{"compound": "clean (110) surface of tungsten", "system": "reaction Mo(NMe2)4 → C8H23MoN4* + H* (by C-H scission; Mo(NMe2)4 = tetrakis(dimethylamido)molybdenum) at a full inhibitor layer of acetic acid (bound by AcOH → C2H3O2* + ½ H2; 7.4 per nm²), less one molecule per cell,, A = 1.48 nm², P = 10 Pa", "method": "transition-state theory on r2SCAN+rVV10", "remark": "not checked against measurements; a product has no bond to the surface, and might desorb; an unconfirmed saddle; the inhibitors move aside, over an unknown barrier; with estimated vibrations", "log10(net TOF / s⁻¹) at 150 °C, without competing reactions": -26.6, "log10(net TOF / s⁻¹) at 250 °C, without competing reactions": -22.7, "log10(net TOF / s⁻¹) at 350 °C, without competing reactions": -20.0}
{"compound": "amorphous SiO2 with 4.1 OH per nm²", "system": "reaction [C5H9O2]* + Hf(NMe2)4 → NMe2* + [C5H9O2]Hf(NMe2)3 (Hf(NMe2)4 = tetrakis(dimethylamido)hafnium) at a full inhibitor layer of pivalic acid (bound by tBuCOOH + OH* → C5H9O2* + H2O; 2.8 per nm²), 1.45 nm² cell, gas at 10 Pa", "method": "transition-state theory on optB88-vdW//r2SCAN+rVV10", "remark": "not checked against measurements; an unconfirmed saddle; one patch of a glass that a learned potential made; the slab has a lower form; with estimated vibrations", "log10(net TOF / s⁻¹) at 150 °C, without competing reactions": -16.6, "log10(net TOF / s⁻¹) at 250 °C, without competing reactions": -14.9, "log10(net TOF / s⁻¹) at 350 °C, without competing reactions": -13.7}
{"compound": "amorphous HfO2 with 6.7 OH per nm²", "system": "reaction BCl3 → BCl2* + Cl*, 1.19 nm² cell, gas at 10 Pa", "method": "transition-state theory on rev-vdW-DF2//r2SCAN+rVV10", "remark": "this method missed its lab check on sticking probabilities; includes a surface proton's move; one patch of a glass that a learned potential made; other bonds change too; the product can fall back, so it assumes a further step that takes 1 s", "log10(net TOF / s⁻¹) at 150 °C, without competing reactions": -0.9, "log10(net TOF / s⁻¹) at 250 °C, without competing reactions": -0.6, "log10(net TOF / s⁻¹) at 350 °C, without competing reactions": -0.4, "log10(net TOF / s⁻¹) at 450 °C, without competing reactions": -0.5}
{"compound": "OH-terminated amorphous Al2O3 (7.2 OH nm⁻²)", "system": "reaction MoCl5 → MoCl4* + Cl* at a full inhibitor layer of ethanethiol (bound by EtSH + OH* → C2H5S* + H2O; 4.5 per nm²), A = 1.11 nm², P = 10 Pa", "method": "transition-state theory on rev-vdW-DF2//r2SCAN+rVV10", "remark": "not checked against measurements; a surface atom is drawn up, over an unknown barrier; from a constrained structure, not a true saddle; one patch of a glass that a learned potential made; the product can fall back, so it assumes a further step that takes 1 s; the slab has a lower form; with estimated vibrations", "log10(net TOF / s⁻¹) at 250 °C, without competing reactions": -14.8, "log10(net TOF / s⁻¹) at 400 °C, without competing reactions": -13.1, "log10(net TOF / s⁻¹) at 550 °C, without competing reactions": -13.2}
{"compound": "bare Ru(0001)", "system": "reaction [C4H9S]* + Ru(PhEt)(Et-chd) → [C4H9S]Ru(PhEt)* + Et-chd (Ru(PhEt)(Et-chd) = (1-ethyl-1,4-cyclohexadiene)(ethylbenzene)ruthenium) at a full inhibitor layer of butanethiol (bound by BuSH → C4H9S* + ½ H2; 5.7 per nm²), 1.57 nm² cell, gas at 10 Pa", "method": "transition-state theory on r2SCAN+rVV10", "remark": "not checked against measurements; from a constrained structure, not a true saddle; its electronic state is in doubt; the final products' energy is unknown; with estimated vibrations", "log10(net TOF / s⁻¹) at 150 °C, without competing reactions": -76.9, "log10(net TOF / s⁻¹) at 250 °C, without competing reactions": -62.3, "log10(net TOF / s⁻¹) at 350 °C, without competing reactions": -52.3}
{"compound": "non-crystalline Si3N4 with 4.3 surface NH2 and 4.3 surface NH per square nanometer", "system": "reaction RuO4 → RuO4* (in which the surface's Si-N bond parts) at a full inhibitor layer of 1,2,4-triazole (bound by triazole + NH2* → C2H2N3* + NH3; 3.4 per nm²), less one molecule per cell,, A = 1.16 nm², P = 10 Pa", "method": "transition-state theory on rev-vdW-DF2//r2SCAN+rVV10", "remark": "not checked against measurements; from a constrained structure, not a true saddle; its edge-sharing tetrahedra may be unusually reactive; one patch of a glass that a learned potential made; the final products' energy is unknown; the slab has a lower form; with estimated vibrations", "log10(net TOF / s⁻¹) at 150 °C, without competing reactions": -35.5, "log10(net TOF / s⁻¹) at 250 °C, without competing reactions": -28.6, "log10(net TOF / s⁻¹) at 350 °C, without competing reactions": -23.8}
{"compound": "clean (111) surface of platinum", "system": "reaction MoO2Cl2 → MoO2Cl* + Cl* at a full inhibitor layer of trimethoxy(propyl)silane (bound by Si(nPr)(OMe)3 → SiC6H15O3* + ½ H2; 1.8 per nm²), less one molecule per cell,, A = 1.67 nm², P = 10 Pa", "method": "transition-state theory on r2SCAN+rVV10", "remark": "not checked against measurements; an unconfirmed saddle; the product can fall back, so it assumes a further step that takes 1 s; with estimated vibrations", "log10(net TOF / s⁻¹) at 250 °C, without competing reactions": 3.0, "log10(net TOF / s⁻¹) at 400 °C, without competing reactions": 2.4, "log10(net TOF / s⁻¹) at 550 °C, without competing reactions": 0.7}
{"compound": "TiN(111) surface with a full O monolayer at bulk-continuation N sites, one in three O present as O-H", "system": "reaction O-H* + Zr(NMe2)4 → O-Zr(NMe2)3* + HNMe2 (Zr(NMe2)4 = tetrakis(dimethylamido)zirconium), A = 0.93 nm², P = 10 Pa", "method": "transition-state theory on r2SCAN+rVV10", "remark": "this method missed its lab check on sticking probabilities; a lower, reacted state exists; from a constrained structure, not a true saddle; with estimated vibrations", "log10(net TOF / s⁻¹) at 150 °C, without competing reactions": 4.2, "log10(net TOF / s⁻¹) at 250 °C, without competing reactions": 4.1, "log10(net TOF / s⁻¹) at 350 °C, without competing reactions": 4.1, "log10(net TOF / s⁻¹) at 450 °C, without competing reactions": 4.1}